Calculated properties

Compound & Symmetry & System & Functional & Remark & ²⁹Si principal hyperfine coupling constant (smallest in magnitude) [MHz] & ²⁹Si hyperfine parameter A2 (principal values ordered by magnitude) [MHz] & ²⁹Si HF tensor principal value Aii (largest in magnitude) [MHz] \\
\hline
4H-silicon carbide & - & nickel replacing silicon (NiSi), 4H polytype, charge -1, spin 3/2, on the hexagonal site of Si, about C3v symmetry, nucleus: Si with 4 C at 1.85 to 1.90 Å, 3.08 Å from the atom with the most spin, mean of 3 alike & HSE06 hybrid DFT & the isotropic part lacks core polarization & -0.17 & 0.46 & -1.43 \\
diamond cubic silicon & Fd-3m & nitrogen in an interstitial position (N_i), charge 0, spin 1/2, about Cs symmetry, nucleus: Si with 4 Si at 2.29 to 2.36 Å, 2.29 Å from the atom with the most spin, mean of 2 alike & HSE06 hybrid DFT & the isotropic part lacks core polarization & -11.4 & -12.2 & -16.0 \\
alpha-quartz SiO2 & P3221 & Mg on Si's site, charge -1, spin 1/2, about C1 symmetry, nucleus: Si with 4 O at 1.60 to 1.65 Å, 1.65 Å from the atom with the most spin & HSE06 hybrid DFT & HSE06, which gave the structure, may spread the hole too far; the isotropic part lacks core polarization & 32.4 & 35.6 & 35.9 \\
β-silicon nitride & - & chromium replacing silicon (CrSi), charge 0, spin 1, about Cs symmetry, nucleus: Si with 4 N at 1.73 to 1.74 Å, 2.98 Å from the atom with the most spin & HSE06 hybrid DFT & the isotropic part lacks core polarization & -9.16 & -9.29 & -12.2 \\